HISS run on CuAu-I ordered InGaAs2 in P-4m2, #115, rhodium replacing gallium, M_tot = 1 μ_B at q = +1, M_tot = 2 μ_B at q = 0 (remark: the spin is unsure; such values missed their lab check) finished: ħω_eff, charge state q = +1, along the +1/0 configuration coordinate = 13 meV, relaxation energy in charge state 0, from the equilibrium geometry of charge state +1 = 0.18 eV, electron–phonon coupling strength (Huang–Rhys factor) in charge state 0, from the geometry of charge state +1 = 12, ħω_eff, charge state q = 0, along the +1/0 configuration coordinate = 14 meV, FWHM at 0 K of the luminescence from electron capture by a centre of charge +1 = 0.12 eV
DD-r2SCAN run on rutile titanium(IV) oxide, cobalt replacing titanium, M_tot = 2 μ_B at q = +1, M_tot = 1 μ_B at q = 0 (remark: one charge is never the lowest (negative U); the same atoms are lower as another defect; depends on the cell's size; such values missed their lab check) finished: ħω_eff, charge state q = +1, along the +1/0 configuration coordinate = 25 meV, relaxation energy in charge state 0, from the equilibrium geometry of charge state +1 = 1.14 eV, electron–phonon coupling strength (Huang–Rhys factor) in charge state 0, from the geometry of charge state +1 = 39, ħω_eff, charge state q = 0, along the +1/0 configuration coordinate = 24 meV, FWHM at 0 K of the luminescence from electron capture by a centre of charge +1 = 0.46 eV
DD-r2SCAN run on zinc-blende gallium monoarsenide, beryllium–vacancy complex (Be_Ga–Va_Ga), total spin moment of 3 μB in the -1 charge state and 2 μB in the -2 charge state, with a metastable structure in the -1 charge state (remark: the spin is unsure; the pair isn't bound at some charges; such values missed their lab check) finished: ħω_eff, charge state q = -1, along the -1/-2 configuration coordinate = 11 meV, relaxation energy in charge state -2, from the equilibrium geometry of charge state -1 = 0.22 eV, electron–phonon coupling strength (Huang–Rhys factor) in charge state -2, from the geometry of charge state -1 = 15, ħω_eff, charge state q = -2, along the -1/-2 configuration coordinate = 14 meV, FWHM at 0 K of the luminescence from electron capture by a centre of charge -1 = 0.15 eV
r²SCAN run on cubic yttrium sesquioxide in Ia-3, #206, cobalt replacing yttrium, Y site surrounded by 6 O atoms averaging 2.28 Å away, m_tot(q = +3) = 5 μB, m_tot(q = +2) = 6 μB (remark: the same atoms are lower as another defect; may be a broken-symmetry spin state; the spin is unsure; one charge would lose its carrier to a band; such values missed their lab check) finished: ħω_eff, charge state q = +3, along the +3/+2 configuration coordinate = 25 meV, relaxation energy in charge state +2, from the equilibrium geometry of charge state +3 = 0.81 eV, electron–phonon coupling strength (Huang–Rhys factor) in charge state +2, from the geometry of charge state +3 = 22, ħω_eff, charge state q = +2, along the +3/+2 configuration coordinate = 28 meV, FWHM at 0 K of the luminescence from electron capture by a centre of charge +3 = 0.40 eV
DD-r2SCAN run on indium gallium zinc oxide (InGaZnO4) in P2/m, #10, aluminum–oxygen complex (Al_Ga–O_i), cation-ordered structure, total magnetic moment 1 μB for q = +1 and 0 μB for q = 0 (remark: such values missed their lab check) finished: ħω_eff, charge state q = +1, along the +1/0 configuration coordinate = 32 meV, relaxation energy in charge state 0, from the equilibrium geometry of charge state +1 = 1.59 eV, electron–phonon coupling strength (Huang–Rhys factor) in charge state 0, from the geometry of charge state +1 = 42, ħω_eff, charge state q = 0, along the +1/0 configuration coordinate = 35 meV, FWHM at 0 K of the luminescence from electron capture by a centre of charge +1 = 0.60 eV
r²SCAN run on zinc-blende ZnSe, arsenic replacing selenium, M_tot = 1 μ_B at q = 0, M_tot = 0 μ_B at q = -1 (remark: such values missed their lab check) finished: ħω_eff, charge state q = 0, along the 0/-1 configuration coordinate = 13 meV, relaxation energy in charge state -1, from the equilibrium geometry of charge state 0 = 0.23 eV, electron–phonon coupling strength (Huang–Rhys factor) in charge state -1, from the geometry of charge state 0 = 12, ħω_eff, charge state q = -1, along the 0/-1 configuration coordinate = 17 meV, FWHM at 0 K of the luminescence from electron capture by a centre of charge 0 = 0.17 eV
r²SCAN run on cubic zinc monosulfide, sulfur on the zinc site, M_tot = 1 μ_B at q = +1, M_tot = 0 μ_B at q = 0 (remark: one vibration describes it poorly; such values missed their lab check) finished: ħω_eff, charge state q = +1, along the +1/0 configuration coordinate = 12 meV, electron–phonon coupling strength (Huang–Rhys factor) in charge state 0, from the geometry of charge state +1 = 31, ħω_eff, charge state q = 0, along the +1/0 configuration coordinate = 20 meV
r²SCAN run on beta-trisilicon tetranitride in P63/m, #176, vacancy–hydrogen complex (Va_Si–H_i), total spin moment of 0 μB in the -1 charge state and 1 μB in the -2 charge state, with a metastable structure in the -2 charge state (remark: one charge is never the lowest (negative U); one vibration describes it poorly; such values missed their lab check) finished: ħω_eff, charge state q = -1, along the -1/-2 configuration coordinate = 86 meV, electron–phonon coupling strength (Huang–Rhys factor) in charge state -2, from the geometry of charge state -1 = 93, ħω_eff, charge state q = -2, along the -1/-2 configuration coordinate = 32 meV
DD-r2SCAN run on zirconium(IV) silicate (ZrSiO4) in I41/amd, #141, lanthanum replacing zirconium, M_tot = 2 μ_B at q = +1, M_tot = 1 μ_B at q = 0 (remark: such values missed their lab check) finished: ħω_eff, charge state q = +1, along the +1/0 configuration coordinate = 38 meV, relaxation energy in charge state 0, from the equilibrium geometry of charge state +1 = 1.40 eV, electron–phonon coupling strength (Huang–Rhys factor) in charge state 0, from the geometry of charge state +1 = 28, ħω_eff, charge state q = 0, along the +1/0 configuration coordinate = 44 meV, FWHM at 0 K of the luminescence from electron capture by a centre of charge +1 = 0.65 eV
HSE06 run on periclase (magnesium monoxide), vacant magnesium site, M_tot = 4 μ_B at q = +2, M_tot = 3 μ_B at q = +1 (remark: the spin is unsure; such values missed their lab check) finished: ħω_eff, charge state q = +2, along the +2/+1 configuration coordinate = 50 meV, relaxation energy in charge state +1, from the equilibrium geometry of charge state +2 = 0.92 eV, electron–phonon coupling strength (Huang–Rhys factor) in charge state +1, from the geometry of charge state +2 = 13, ħω_eff, charge state q = +1, along the +2/+1 configuration coordinate = 59 meV
HISS run on tetragonal rutile tin(IV) oxide, titanium replacing tin, M_tot = 1 μ_B at q = +1, M_tot = 0 μ_B at q = 0 (remark: such values missed their lab check) finished: ħω_eff, charge state q = +1, along the +1/0 configuration coordinate = 30 meV, relaxation energy in charge state 0, from the equilibrium geometry of charge state +1 = 1.46 eV, electron–phonon coupling strength (Huang–Rhys factor) in charge state 0, from the geometry of charge state +1 = 40, ħω_eff, charge state q = 0, along the +1/0 configuration coordinate = 32 meV, FWHM at 0 K of the luminescence from electron capture by a centre of charge +1 = 0.55 eV
DD-r2SCAN run on hafnium zirconate (HfZrO4) in Pc, #7, magnesium–vacancy complex (Mg_Hf–Va_O), on the O sublattice with 2 Hf and 1 Zr neighbours, average bond length 2.11 Å, total magnetization 1 μB for q = +1 and 0 μB for q = 0 (remark: one charge is never the lowest (negative U); such values missed their lab check) finished: ħω_eff, charge state q = +1, along the +1/0 configuration coordinate = 34 meV, relaxation energy in charge state 0, from the equilibrium geometry of charge state +1 = 1.47 eV, electron–phonon coupling strength (Huang–Rhys factor) in charge state 0, from the geometry of charge state +1 = 35, ħω_eff, charge state q = 0, along the +1/0 configuration coordinate = 38 meV, FWHM at 0 K of the luminescence from electron capture by a centre of charge +1 = 0.59 eV